r2SCAN predicts that the (100) surface of CaZn3Ge2 (C2/m) (14.4 Å film) has an average nearest-neighbor distance ⟨dNN⟩ of 2.629 Å, a z_max − z_min of the slab's atomic positions of 13.30 Å and a smallest interatomic separation of 2.475 Å. PBEsol predicts that the Co2Mn2SiGe (11-20) surface (#187) (7.9 Å thick) has an average nearest-neighbor distance ⟨dNN⟩ of 2.357 Å, a z_max − z_min of the slab's atomic positions of 6.449 Å and a smallest interatomic separation of 2.245 Å. PBEsol predicts that a thin (100)-oriented layer of Ga2La2Mg (slab thickness of about 8 Å, indexed in the ordered cell, Ga atoms nearest the surface replaced with Si) has an average nearest-neighbor distance ⟨dNN⟩ of 2.808 Å, a z_max − z_min of the atomic positions of 6.495 Å and a distance from a substituent to the closest unsubstituted atom of the slab of 2.519 Å. r2SCAN predicts that the Ag4BaAs2 (001) surface (#136) (6.4 Å thick) has an average nearest-neighbor distance ⟨dNN⟩ of 2.703 Å, a z_max − z_min of the slab's atomic positions of 4.806 Å and a smallest interatomic separation of 2.608 Å. r2SCAN predicts that the (010) surface plane of Li2TiO3 (lithium metatitanate) (#15) (12.8 Å thick) has an average nearest-neighbor distance ⟨dNN⟩ of 1.933 Å, a z_max − z_min of the slab's atomic positions of 11.90 Å and a smallest interatomic separation of 1.783 Å. PBEsol gives the AuURbSe3 (110) surface (#63) (7.9 Å thick) an average nearest-neighbor distance ⟨dNN⟩ of 2.699 Å, a z_max − z_min of the slab's atomic positions of 6.688 Å and a smallest interatomic separation of 2.444 Å. HSE06 predicts that the CuLaCaTe3 (110) surface (#11) (7.7 Å thick) has an average nearest-neighbor distance ⟨dNN⟩ of 2.830 Å, a z_max − z_min of the slab's atomic positions of 6.697 Å and a smallest interatomic separation of 2.523 Å. r2SCAN gives the (001) surface of ScNiP (Pnma) (14.0 Å film) an average nearest-neighbor distance ⟨dNN⟩ of 2.409 Å, a z_max − z_min of the slab's atomic positions of 13.08 Å and a smallest interatomic separation of 2.236 Å.